formula, symmetry, case, method, result
ordered Sn0.125Si0.875, P-4m2, -, DFT-PBEsol, shear modulus (Hill average) 53.08 GPa; Young's modulus (Hill average) 131.6 GPa; elastic constant C11 162.0 GPa; elastic constant C12 33.89 GPa; elastic constant C13 57.17 GPa
Ag2CuPTe4, I-4, -, PET-MAD-S 1.6 (machine-learned potential), shear modulus (Hill average) 15.29 GPa; Young's modulus (Hill average) 41.36 GPa; elastic constant C11 64.22 GPa; elastic constant C12 41.76 GPa; elastic constant C13 40.24 GPa; elastic constant C33 51.79 GPa
LaCuAl, P-6m2, -, SevenNet-0 (machine-learned potential), shear modulus (Hill average) 12.33 GPa; Young's modulus (Hill average) 34.39 GPa; elastic constant C11 90.31 GPa; elastic constant C12 65.12 GPa; elastic constant C13 50.67 GPa; elastic constant C33 46.82 GPa
CaTa7O9, P4/mmm, at the lattice parameters of BaTa7O9, MACE-MPA-0 (machine-learned potential), shear modulus (Hill average) 69.88 GPa; Young's modulus (Hill average) 185.9 GPa; elastic constant C11 335.0 GPa; elastic constant C12 132.3 GPa; elastic constant C13 129.7 GPa; elastic constant C33 222.4 GPa
ZnGa2SeTe3, C2, -, PET-OMAD-S (machine-learned potential), shear modulus (Hill average) 21.83 GPa; Young's modulus (Hill average) 53.95 GPa; highest zone-centre vibration of the computed cell 232.0 cm⁻¹; energy relative to the P1 order with 50% unlike pairs -0.793 meV/atom; Poisson's ratio (Hill average) 0.236; longitudinal speed of sound in a polycrystal 3.347 km/s
ordered MgS0.5Te0.5, Pmc21, -, PET-OMat-S (machine-learned potential), shear modulus (Hill average) 15.06 GPa; Young's modulus (Hill average) 40.43 GPa; Poisson's ratio (Hill average) 0.343; longitudinal speed of sound in a polycrystal 4.532 km/s; transverse speed of sound in a polycrystal 2.217 km/s; elastic Debye temperature 243.5 K
SrPb2N2, P-3m1, -, DFT-r2SCAN, shear modulus (Hill average) 23.67 GPa; Young's modulus (Hill average) 58.75 GPa; elastic constant C11 130.6 GPa; elastic constant C12 42.12 GPa; elastic constant C13 13.05 GPa
Fr2NaLiS2, P-4m2, -, PET-MAD-S 1.6 (machine-learned potential), shear modulus (Hill average) 6.55 GPa; Young's modulus (Hill average) 16.39 GPa; elastic constant C11 35.55 GPa; elastic constant C12 9.48 GPa; elastic constant C13 12.10 GPa; elastic constant C33 8.12 GPa
Ga4BAs3Sb2, Cm, -, MACE-MPA-0 (machine-learned potential), shear modulus (Hill average) 29.94 GPa; Young's modulus (Hill average) 77.18 GPa; Poisson's ratio (Hill average) 0.289; Vickers hardness (empirical estimate) 4.521 GPa; longitudinal speed of sound in a polycrystal 4.353 km/s; transverse speed of sound in a polycrystal 2.373 km/s
AuSn2Sb3, Cc, -, PET-OMat-S (machine-learned potential), shear modulus (Hill average) 12.81 GPa; Young's modulus (Hill average) 34.75 GPa; Poisson's ratio (Hill average) 0.356; longitudinal speed of sound in a polycrystal 3.020 km/s; transverse speed of sound in a polycrystal 1.428 km/s; elastic Debye temperature 145.9 K
Sr2NiCu, P63/mmc, -, MACE-MPA-0 (machine-learned potential), shear modulus (Hill average) 12.99 GPa; Young's modulus (Hill average) 33.50 GPa; elastic constant C11 58.31 GPa; elastic constant C12 21.22 GPa; elastic constant C13 10.78 GPa; elastic constant C33 42.14 GPa
ZrCo5, Cmmm, -, EAM (force field), shear modulus (Hill average) 56.11 GPa; Young's modulus (Hill average) 151.7 GPa; energy relative to the F-43m structure -12.81 meV/atom; Poisson's ratio (Hill average) 0.352; longitudinal speed of sound in a polycrystal 5.381 km/s; transverse speed of sound in a polycrystal 2.570 km/s
BaTiSe3, Pm-3m, -, HISS, shear modulus (Hill average) 35.55 GPa; Young's modulus (Hill average) 91.57 GPa; elastic constant C11 114.0 GPa; elastic constant C12 51.07 GPa; elastic constant C44 38.57 GPa; Poisson's ratio (Hill average) 0.288
MoNi2, P6/mmm, -, MACE-MPA-0 (machine-learned potential), shear modulus (Hill average) 92.02 GPa; Young's modulus (Hill average) 246.9 GPa; elastic constant C11 384.9 GPa; elastic constant C12 186.0 GPa; elastic constant C13 162.3 GPa; elastic constant C33 575.6 GPa
SrCuMn2F8, Cmmm, -, MACE-MPA-0 (machine-learned potential), shear modulus (Hill average) 23.18 GPa; Young's modulus (Hill average) 62.01 GPa; Poisson's ratio (Hill average) 0.338; longitudinal speed of sound in a polycrystal 4.986 km/s; transverse speed of sound in a polycrystal 2.469 km/s; elastic Debye temperature 334.3 K
ScPtPdCu, Pmmm, -, PET-OMat-S (machine-learned potential), shear modulus (Hill average) 62.51 GPa; Young's modulus (Hill average) 164.9 GPa; Poisson's ratio (Hill average) 0.319; longitudinal speed of sound in a polycrystal 4.608 km/s; transverse speed of sound in a polycrystal 2.376 km/s; elastic Debye temperature 318.6 K